Computed values

DFT-LDA predicts that polar orthorhombic Hf0.5Zr0.5O2 (Pca2₁) with N on 3.12% of anion sites, charge-compensated by vacancies on 1.56% of O sites ((111) film, +2% biaxial strain, Hf16Zr16O61N2 SQS cell, single domain, axis 1 = long axis, axis 3 ∥ P (fluorite reference)) (remark: not checked against measurements) has an effective d33 of a film clamped by its substrate, along the film normal of 0.00 pm/V.
r2SCAN meta-GGA gives Hf0.5Zr0.5O2 (polar orthorhombic, No. 29) doped with Al and Mo on 12.5% and 6.25% of the cation sites respectively (no applied stress, random alloy modelled by one Hf13Zr13Al4Mo2O64 SQS, single-domain, axis convention: 1 the longest axis, 3 parallel to P on the fluorite-referenced branch) (remark: not checked against measurements) a thin-film piezoelectric coefficient d33,f along c, substrate-clamped of -7.67 pm/V.